At the TASK level, a near-interface Ge vacancy in SiO2/Si0.75Ge0.25(110) (Si0.75Ge0.25 pseudomorphic to Si) (Si0.75Ge0.25 side of interface 1, d = 4.8 Å, NN = 1 Ge + 3 Si) (remark: one site in one model; one charge is only metastable; the defect moves or rebonds away from this site; its rebonding leaves an atom further out short of a bond; not converged with the cell's size; the same calculation in HSE06 missed its lab check) shows a -2/-3 CTL relative to the Si0.75Ge0.25 VBM of 1.08 eV and a -3/-4 CTL relative to the Si0.75Ge0.25 VBM of 1.23 eV.